First-principles data

Calculations on an Au substitutional on Hf in HfZrO4 (Pc) (net magnetization 0 μB (q = -1), 1 μB (q = -2)) with DD-r²SCAN (remark: such barriers missed their lab check, and real ones can be far lower) yield a classical thermal barrier for electron capture from the 1D configuration-coordinate model, starting charge state -1 of 0.58 eV and a Marcus electron-capture barrier, q = -1 of 0.58 eV.

Calculations on a vacancy–P defect pair (V(C)–P(C)) in 4H-SiC (hk configuration on the C sublattice, M = 1 μB (q = +2) and 0 μB (q = +1), metastable geometry in the +2 charge state) with HISS (remark: from an extrapolated curve; such barriers missed their lab check, and real ones can be far lower) yield a classical thermal barrier for electron capture from the 1D configuration-coordinate model, starting charge state +2 of 2.16 eV.

Calculations on a vacancy–In defect pair (V(Ga)–In(Ga)) in GaN (net magnetization 3 μB (q = 0), 2 μB (q = -1)) with hybrid DFT (HSE06) (remark: the spin is unsure; the carrier changes its orbital on the way; from an extrapolated curve; such barriers missed their lab check, and real ones can be far lower) yield a hole capture barrier E_b (classical, CCD, initial charge state q = -1) of 0.76 eV.

Calculations on a Li substitutional on Al in AlN (total magnetization (μB): 3 for q = +1, 2 for q = 0, metastable minimum for q = 0) with DD-r²SCAN (remark: the spin is unsure; the carrier changes its orbital on the way; from an extrapolated curve; such barriers missed their lab check, and real ones can be far lower) yield a hole capture barrier E_b (classical, CCD, initial charge state q = 0) of 0.01 eV.

With DD-r²SCAN, we obtain for a P substitutional on O in monoclinic Ga2O3 (4-fold Ga-coordinated O site, mean distance 2.01 Å, total magnetic moment 1 μB for q = +4 and 0 μB for q = +3) (remark: it has rearranged away from the named sites; one charge is never the lowest (negative U); the same atoms are lower as another defect; an unsure charge correction; one vibration describes it poorly; the host also self-traps holes; such barriers missed their lab check, and real ones can be far lower) a hole capture barrier E_b (classical, CCD, initial charge state q = +3) of 0.33 eV and a Marcus barrier for hole capture in charge state +3 of 0.06 eV.

With hybrid DFT (HSE06), we obtain for a Cu–Sc defect pair (Cu(i)–Sc(Hf)) in m-HfO2 (net magnetization 1 μB (q = -1), 0 μB (q = -2)) (remark: one charge is never the lowest (negative U); such barriers missed their lab check, and real ones can be far lower) a classical thermal barrier for electron capture from the 1D configuration-coordinate model, starting charge state -1 of 0.00 eV and a Marcus electron-capture barrier, q = -1 of 0.00 eV.

Calculations on Au on Si's site next to interstitial Na in diamond cubic Si (Fd-3m) (net spin 1 μB at charge +1 and 0 μB at charge 0) with HISS (remark: the spin is unsure; from an extrapolated curve; such barriers missed their lab check, and real ones can be far lower) yield a classical thermal barrier for electron capture from the 1D configuration-coordinate model, starting charge state +1 of 1.11 eV and a hole capture barrier E_b (classical, CCD, initial charge state q = 0) of 0.13 eV.

Calculations on an As substitutional on O in bixbyite In2O3 (net magnetization 1 μB (q = +2), 0 μB (q = +1)) with hybrid DFT (HSE06) (remark: it has rearranged away from the named sites; one charge is never the lowest (negative U); the host also self-traps holes; such barriers missed their lab check, and real ones can be far lower) yield a hole capture barrier E_b (classical, CCD, initial charge state q = +1) of 0.23 eV and a Marcus barrier for hole capture in charge state +1 of 0.17 eV.

Calculations on Cu on Zn's site next to a vacancy of Zn in wurtzite ZnO (P63mc) (net spin 2 μB at charge -1 and 1 μB at charge -2, in a metastable form at charge -1) with hybrid DFT (HSE06) (remark: the carrier changes its orbital on the way; from an extrapolated curve; such barriers missed their lab check, and real ones can be far lower) yield a hole capture barrier E_b (classical, CCD, initial charge state q = -2) of 0.13 eV.

Calculations on an Ir substitutional on Ti in tetragonal SrTiO3 (I4/mcm) (net magnetization 3 μB (q = +2), 2 μB (q = +1)) with DD-r²SCAN (remark: the carrier changes its orbital on the way; depends on the cell's size; may include a distortion of the host itself; from an extrapolated curve; such barriers missed their lab check, and real ones can be far lower) yield a classical thermal barrier for electron capture from the 1D configuration-coordinate model, starting charge state +2 of 0.53 eV.

Calculations on an Os substitutional on Ti in rutile (TiO2) (net magnetization 0 μB (q = +4), 1 μB (q = +3)) with hybrid DFT (HSE06) (remark: an unsure charge correction; depends on the cell's size; the host also self-traps holes; such barriers missed their lab check, and real ones can be far lower) yield a hole capture barrier E_b (classical, CCD, initial charge state q = +3) of 0.00 eV and a Marcus barrier for hole capture in charge state +3 of 0.00 eV.

With DFT (r2SCAN), we obtain for a Na substitutional on Al in α-Al2O3 (net magnetization 1 μB (q = -1), 0 μB (q = -2)) (remark: less sure for a partly filled level; from an extrapolated curve; such barriers missed their lab check, and real ones can be far lower) a hole capture barrier E_b (classical, CCD, initial charge state q = -2) of 0.07 eV.

Calculations on a Si–Al defect pair (Si(N)–Al(Si)) in β-Si3N4 (3-fold Si-coordinated N site, mean distance 1.73 Å, total magnetic moment 1 μB for q = +1 and 0 μB for q = 0) with DFT (r2SCAN) (remark: one charge is never the lowest (negative U); the pair isn't bound at some charges; from an extrapolated curve; such barriers missed their lab check, and real ones can be far lower) yield a classical thermal barrier for electron capture from the 1D configuration-coordinate model, starting charge state +1 of 1.80 eV.

With DFT (r2SCAN), we obtain for Ga on Zn's site next to interstitial O in InGaZnO4 (P2/m) (with its cations ordered, net spin 1 μB at charge 0 and 0 μB at charge -1) (remark: one charge is never the lowest (negative U); from an extrapolated curve; such barriers missed their lab check, and real ones can be far lower) a hole capture barrier E_b (classical, CCD, initial charge state q = -1) of 0.00 eV.

With DFT (r2SCAN), we obtain for a Be substitutional on Zr in baddeleyite (ZrO2) (total magnetization (μB): 0 for q = 0, 1 for q = -1, metastable minimum for q = 0) (remark: it has rearranged away from the named sites; the same atoms are lower as another defect; one charge is never the lowest (negative U); from an extrapolated curve; such barriers missed their lab check, and real ones can be far lower) a classical thermal barrier for electron capture from the 1D configuration-coordinate model, starting charge state 0 of 0.00 eV.

Calculations on a Co substitutional on Y in cubic Y2O3 (6-fold O-coordinated Y site, mean distance 2.28 Å, total magnetic moment 4 μB for q = 0 and 3 μB for q = -1) with DD-r²SCAN (remark: a real capture probably passes through an excited state; the host also self-traps holes; such barriers missed their lab check, and real ones can be far lower) yield a hole capture barrier E_b (classical, CCD, initial charge state q = -1) of 0.51 eV and a Marcus barrier for hole capture in charge state -1 of 0.39 eV.